Calculated properties

With N12, we obtain for N at the O position (NO) (next to 2 Ge) in YAlGeO5 (Pbam) (1-in-20 replacement) (remark: doubtful: it includes the strain energy of another functional's geometry) a substitution energy E_sub of 5.37 eV.
With DFT (LDA), we obtain for a (110) slab of CuGeP2 (ca. 8 Å thick, in the ordered crystal's own setting, outermost P sites occupied by Sb) a work function of 4.91 eV.
Calculations on Hf6In2N(0001) surface (P-3m1) (thickness t = 5.1 Å) with DFT (LDA) yield a calculated energy gap of 0.00 eV.
With rVV10, we obtain for an atomically thin sheet of CdAt2 (R-3m) (thickness of 3 layers) an E_vac − E_CBM of 4.59 eV.
With DFT-PBEsol, we obtain for Sn at the As position (SnAs) (4-fold site) in Sr2MgRh4As3 (C222) (1-in-9 replacement) a substitution energy E_sub of -0.01 eV.
Calculations on La2Se3S (Imm2) with DFT-r2SCAN (remark: doubtful) yield a conduction-band effective mass of 0.70 m_e.
With LAK, we obtain for a neutral Cr-on-Si antisite in Nb2Cr3Si (R-3m) (24-atom cell, from the pure elements) (remark: doubtful: it includes the strain energy of another functional's geometry) a formation energy E_f of 2.79 eV.
Calculations on Ga2Al3P3Sb2(100) surface (Imm2) (thickness t = 8.1 Å) with DFT-PBEsol yield a γ_surf of 0.70 J m⁻².
With HSE06+D3(BJ), we obtain for In2Sb2SeTe5 (Cm) a density of electronic states g(E) within roughly 0.4 eV on either side of the Fermi level of 0.084 states/eV per atom.
Calculations on a neutral Bi interstitial (Bi_i) in FeBi2F8 (C2/m) (periodic cell with 33 atoms) with DFT-HSE06 (remark: doubtful) yield a calculated max. energy gap near EF of 1.146 eV.
Calculations on In at the Zn position (InZn) (7-fold site) in La2Zn6Ge3 (P-62m) (1-in-18 replacement) with r2SCAN+SOC yield a density of electronic states g(E) within roughly 0.4 eV on either side of the Fermi level of 0.212 states/eV per atom.
Calculations on Ti3Fe5RuSiGe2 (Cm) with PET-OMat-S+D3(BJ) (machine-learned potential) yield a formation energy from the elements of -0.66 eV atom⁻¹.
With r2SCAN+rVV10, we obtain for Al at the Zn position (AlZn) in Sr3ZnN (R-3m) (1-in-7 replacement) a density of electronic states g(E) within roughly 0.4 eV on either side of the Fermi level of 0.718 states/eV per atom.
With DFT-PBEsol, we obtain for Al at the Ti position (AlTi) (3-fold site) in Ti2MoC2Si (P6_3mc) (1-in-16 replacement) a density of electronic states g(E) within roughly 0.4 eV on either side of the Fermi level of 0.351 states/eV per atom.
Calculations on Au at the Hg position (AuHg) in MgHgZnS3 (C2) (1-in-5 replacement) with DFT-r2SCAN yield a unit cell dimension a of 5.520 Å, a cell parameter along the b axis of 17.14 Å, a unit cell dimension c of 3.965 Å, a doped-site bond distance d_avg, averaged over the 4 nearest neighbours of 2.470 Å and a volume change per atom of -1.100 %.
Calculations on a (10-10) slab of V6Au (~10 Å slab cut parallel to {541} of the cubic parent structure, with Mn occupying the outermost V sites) with DFT-HSE06 yield a calculated energy gap of 0.00 eV.
Calculations on Ag substituting for Cu (next to 3 Au, 5 In and 6 Ni) in Ni5AuCu2In4 (P3m1) (1 in 6) with DFT-r2SCAN yield a unit cell dimension a of 4.289 Å, a unit cell dimension c of 11.10 Å, a doped-site bond distance d_avg, averaged over the 14 nearest neighbours of 2.902 Å and a volume change per atom of 1.041 %.
Calculations on an atomically thin sheet of In2S2Se with DFT-r2SCAN yield an E_vac − E_CBM of 5.82 eV.
Calculations on FrTl2Cl3 (I4/mmm) with PET-MAD-S 1.6 (machine-learned potential) yield a formation energy from the elements of -1.51 eV atom⁻¹.
Calculations on Al3Ga2N3As2 (C2) with PBE0 yield a calculated energy gap of 2.69 eV.
With DFT-PBEsol, we obtain for a neutral interstitial N atom (N_i) in TiTa2Nb3C3 (R3) (periodic cell with 36 atoms) a density of electronic states g(E) within roughly 0.4 eV on either side of the Fermi level of 0.456 states/eV per atom.
Calculations on Y5Fe2 (C2/c) with MACE-MPA-0 (machine-learned potential) yield a formation energy from the elements of 0.03 eV atom⁻¹.
Calculations on Mo at the Ti position (MoTi) (site 1 of 2) in Ti4SnC2Se (P-6m2) (1-in-16 replacement) with DFT-PBEsol yield a density of electronic states g(E) within roughly 0.4 eV on either side of the Fermi level of 0.442 states/eV per atom.
With DFT-PBEsol, we obtain for Cd substituting for In in Mg2Y3In (P-3m1) (25% Cd) a density of electronic states g(E) within roughly 0.4 eV on either side of the Fermi level of 0.901 states/eV per atom.
With HSE12s, we obtain for a neutral Se vacancy (VSe) in a sheet of Ge2SSe (periodic cell with 32 atoms) a VBM depth below vacuum of 4.73 eV.
Calculations on Ge at the Sb position (GeSb) in Bi3SbS2Te4 (Pm) (1-in-4 replacement) with r2SCAN+D3(BJ) yield a unit cell dimension a of 7.257 Å, a cell parameter along the b axis of 4.283 Å, a unit cell dimension c of 10.36 Å, a doped-site bond distance d_avg, averaged over the 6 nearest neighbours of 3.060 Å and a volume change per atom of -0.745 %.
Calculations on Na at the Mg position (NaMg) in Mg6MnO8 (Fm-3m) (4.17% Na-doped) with TM yield a M_tot per cell of 11 Bohr magnetons and a maximum atom-resolved spin moment of 2.734 Bohr magnetons.
With DFT-HSE06, we obtain for SrTiNiAs2(100) surface (I-4m2) (thickness t = 5.9 Å) a work function of 3.84 eV.
Calculations on the (100) surface of MnAuO3 (P21/m) (8.9 Å film) with DFT-HSE06 (remark: not the ground state) yield a calculated energy gap of 0.46 eV.
With DFT-HSE06, we obtain for Ga4Al3P3As4 (R3m) a formation energy from the elements of -0.56 eV atom⁻¹.
Calculations on V substituting for Mn in CrMnAs (P4/nmm) (1 in 8) with HSEsol yield a density of electronic states g(E) within roughly 0.4 eV on either side of the Fermi level of 0.107 states/eV per atom, a spin polarization near the Fermi level of -17.79 %, a M_tot per cell of 1.983 Bohr magnetons and a maximum atom-resolved spin moment of 4.357 Bohr magnetons.
With MVS, we obtain for Ca2PtPd3Ga4 (P-4m2) a density of electronic states g(E) within roughly 0.4 eV on either side of the Fermi level of 0.447 states/eV per atom.